Simulation summary

Ti_4 on clean Si(100)-p(2×2) with buckled dimers, most stable structure located, not reacted with the substrate; HSE06+D3(BJ)//r2SCAN+rVV10 (remark: the same calculation in r2SCAN+rVV10 missed its lab check; may include a change of the surface itself; an atom lies within the surface; a much lower form may have been missed; the program warned about an electronic state; the flat form isn't level); binding energy per atom against isolated adatoms (positive if bound) 0.19 eV; binding energy per atom against free atoms (positive if bound) 4.72 eV
Sn_4 adsorbed on the (2×2) O(hcp)/Ru(0001) surface at 0.25 ML O coverage, most stable structure located, not reacted with the substrate; r2SCAN+rVV10 (remark: this method missed its lab check; the slab's magnetism may be an artefact); binding energy per atom against isolated adatoms (positive if bound) -0.01 eV; energy to detach one atom as an isolated adatom -0.36 eV; binding energy per atom against free atoms (positive if bound) 4.25 eV; energy to split into adsorbed clusters of 2 and 2 atoms 0.11 eV
5-atom niobium nucleus on the surface of monolayer MoS2, most stable structure located, not reacted with the substrate; PBEsol (remark: the same calculation in r2SCAN+rVV10 missed its lab check; rests on an intact structure that is metastable against reacting with the surface); binding energy per atom against isolated adatoms (positive if bound) 2.24 eV; energy to detach one atom as an isolated adatom 2.84 eV; energy per atom relative to the bulk metal 2.28 eV; energy to split into adsorbed clusters of 3 and 2 atoms 2.85 eV
Ta_5 cluster on the clean α-Al2O3(0001) surface, most stable structure located, not reacted with the substrate; PBEsol (remark: the same calculation in r2SCAN+rVV10 missed its lab check); binding energy per atom against isolated adatoms (positive if bound) 2.45 eV; energy to detach one atom as an isolated adatom 3.37 eV; energy per atom relative to the bulk metal 2.42 eV; binding energy per atom against free atoms (positive if bound) 6.51 eV; energy to split into adsorbed clusters of 3 and 2 atoms 4.39 eV
5-atom Ru cluster on the Cu(100) surface, most stable structure located, not reacted with the substrate; r2SCAN+rVV10 (remark: this method missed its lab check); binding energy per atom against isolated adatoms (positive if bound) 1.18 eV; energy to detach one atom as an isolated adatom 0.91 eV; energy per atom relative to the bulk metal 1.64 eV; binding energy per atom against free atoms (positive if bound) 5.03 eV; energy to split into adsorbed clusters of 3 and 2 atoms 2.06 eV
a 6-atom Zn cluster on bare TiN(111), ending in Ti, lowest form found, unreacted with the surface; RPBE (remark: the same calculation in r2SCAN+rVV10 missed its lab check; a larger cell may hold a lower, longer shape; the slab's magnetism may be an artefact); binding energy per atom against isolated adatoms (positive if bound) 0.14 eV; energy to detach one atom as an isolated adatom 0.29 eV; energy per atom relative to the bulk metal -0.61 eV; binding energy per atom against free atoms (positive if bound) 1.35 eV; energy to split into adsorbed clusters of 4 and 2 atoms 0.44 eV; energy to split into adsorbed clusters of 3 and 3 atoms 0.39 eV
cluster of 6 cobalt atoms on the (101) face of α-cristobalite SiO2 bearing 4.9 silicon-bound CH3 groups per square nanometer, most stable structure located, not reacted with the substrate; rev-vdW-DF2 (remark: the same calculation in r2SCAN+rVV10 missed its lab check; rests on an intact structure that is metastable against reacting with the surface); binding energy per atom against isolated adatoms (positive if bound) 2.54 eV; energy per atom relative to the bulk metal 2.29 eV; binding energy per atom against free atoms (positive if bound) 2.88 eV; energy to split into adsorbed clusters of 4 and 2 atoms 4.35 eV; energy to split into adsorbed clusters of 3 and 3 atoms 5.28 eV
2-atom aluminum nucleus on the surface of monolayer WS2, most stable structure located, not reacted with the substrate; HSE06+D3(BJ)//r2SCAN+rVV10 (remark: the same calculation in r2SCAN+rVV10 missed its lab check; the program warned about an electronic state); binding energy per atom against isolated adatoms (positive if bound) 0.40 eV; energy to detach one atom as an isolated adatom 0.79 eV; binding energy per atom against free atoms (positive if bound) 1.59 eV
cluster of 6 Mo atoms on the clean Ta termination of θ-TaN(0001), most stable structure located, not reacted with the substrate; RPBE (remark: the same calculation in r2SCAN+rVV10 missed its lab check; a larger cell may hold a lower, longer shape); binding energy per atom against isolated adatoms (positive if bound) 0.37 eV; energy to detach one atom as an isolated adatom 0.49 eV; energy per atom relative to the bulk metal 0.52 eV; binding energy per atom against free atoms (positive if bound) 5.14 eV; energy to split into adsorbed clusters of 4 and 2 atoms -0.08 eV; energy to split into adsorbed clusters of 3 and 3 atoms 0.38 eV
Rh_6 on clean AlN(10-10), most stable structure located, not reacted with the substrate; r2SCAN+rVV10 (remark: this method missed its lab check; a larger cell may hold a lower, longer shape; the flat form isn't level); binding energy per atom against isolated adatoms (positive if bound) 0.97 eV; energy to detach one atom as an isolated adatom 1.24 eV; energy per atom relative to the bulk metal 1.45 eV; binding energy per atom against free atoms (positive if bound) 4.34 eV; energy to split into adsorbed clusters of 4 and 2 atoms 1.98 eV; energy to split into adsorbed clusters of 3 and 3 atoms 1.97 eV
6-atom tantalum nucleus on the surface of monolayer WSe2, most stable structure located, not reacted with the substrate; rev-vdW-DF2 (remark: the same calculation in r2SCAN+rVV10 missed its lab check; rests on an intact structure that is metastable against reacting with the surface); binding energy per atom against isolated adatoms (positive if bound) 3.70 eV; energy to detach one atom as an isolated adatom 5.11 eV; energy to split into adsorbed clusters of 4 and 2 atoms 6.36 eV
4-atom Ir cluster on the Ti(0001) surface, most stable structure located, not reacted with the substrate; RPBE (remark: the same calculation in r2SCAN+rVV10 missed its lab check; the slab's magnetism may be an artefact); binding energy per atom against isolated adatoms (positive if bound) -0.10 eV; energy to detach one atom as an isolated adatom -0.04 eV; energy per atom relative to the bulk metal -1.03 eV; binding energy per atom against free atoms (positive if bound) 7.56 eV
5-atom Ag cluster on the Pt(111) surface, most stable structure located, not reacted with the substrate; r2SCAN+rVV10 (remark: this method missed its lab check; the program warned about an electronic state); binding energy per atom against isolated adatoms (positive if bound) 0.14 eV; energy to detach one atom as an isolated adatom 0.25 eV; energy per atom relative to the bulk metal -0.03 eV; binding energy per atom against free atoms (positive if bound) 3.20 eV; energy to split into adsorbed clusters of 3 and 2 atoms 0.41 eV
Ta_2 on clean TiC(100), most stable structure located, not reacted with the substrate; PBEsol (remark: the same calculation in r2SCAN+rVV10 missed its lab check); binding energy per atom against isolated adatoms (positive if bound) 0.35 eV; energy to detach one atom as an isolated adatom 0.69 eV; energy per atom relative to the bulk metal 2.23 eV; binding energy per atom against free atoms (positive if bound) 6.70 eV
4-atom Au cluster on the Mo(110) surface, most stable structure located, not reacted with the substrate; PBEsol (remark: the same calculation in r2SCAN+rVV10 missed its lab check; a larger cell may hold a lower, longer shape); binding energy per atom against isolated adatoms (positive if bound) 0.10 eV; energy to detach one atom as an isolated adatom 0.16 eV; energy per atom relative to the bulk metal -0.44 eV; binding energy per atom against free atoms (positive if bound) 4.17 eV; energy to split into adsorbed clusters of 2 and 2 atoms 0.22 eV
6-atom aluminum cluster supported on monolayer PtSe2 in the 1T phase, most stable structure located, not reacted with the substrate; PBEsol (remark: the same calculation in r2SCAN+rVV10 missed its lab check; a larger cell may hold a lower, longer shape; rests on an intact structure that is metastable against reacting with the surface); binding energy per atom against isolated adatoms (positive if bound) 0.47 eV; energy per atom relative to the bulk metal 1.09 eV; binding energy per atom against free atoms (positive if bound) 2.72 eV; energy to split into adsorbed clusters of 4 and 2 atoms 1.03 eV; energy to split into adsorbed clusters of 3 and 3 atoms 1.34 eV
2-atom Rh cluster on the Al(111) surface, minimum-energy geometry found, adsorbate–surface reaction allowed; r2SCAN+rVV10 (remark: this method missed its lab check; it reacts with the surface, and a lower structure may well be missing); binding energy per atom against isolated adatoms (positive if bound) 0.10 eV; energy per atom relative to the bulk metal 0.15 eV; binding energy per atom against free atoms (positive if bound) 5.63 eV
a 3-atom Rh cluster on Ta(110), lowest form found, unreacted with the surface; r2SCAN+rVV10 (remark: this method missed its lab check); binding energy per atom against isolated adatoms (positive if bound) -0.06 eV; energy to detach one atom as an isolated adatom -0.02 eV; energy per atom relative to the bulk metal -0.91 eV; binding energy per atom against free atoms (positive if bound) 6.69 eV
2-atom W cluster on chlorinated monoclinic HfO2(-111), with 2.3 terminal Cl and 6.9 bridging Cl per nm², minimum-energy geometry found, adsorbate–surface reaction allowed; PBEsol (remark: the same calculation in r2SCAN+rVV10 missed its lab check; may include a change of the surface itself; it reacts with the surface, and a lower structure may well be missing); binding energy per atom against isolated adatoms (positive if bound) 0.55 eV; energy per atom relative to the bulk metal 4.02 eV; binding energy per atom against free atoms (positive if bound) 5.12 eV